HfZrV<sub>2</sub>Se<sub>8</sub> [P2/m], under an applied pressure of 2 GPa
functional: HSE06+D3(BJ)
magnetic moment: 0.17 Bohr magnetons per atom

CsTlZn2P2 [P-3m1]
functional: DFT-PBEsol
remark: doubtful
static relative permittivity: 21.4

SrScS2 [Imma], C2/m order
functional: DFT-r2SCAN
density of states N(E) averaged over approximately E<sub>F</sub> ± 0.4 eV: 0.433 states/eV per atom
relative energy vs. R-3m ordering: 74.91 meV/atom

rhombohedral S [R-3], +0.75% biaxial strain in the (0001) plane
functional: MGGAC
remark: doubtful
CBM effective mass: 1.50 m_0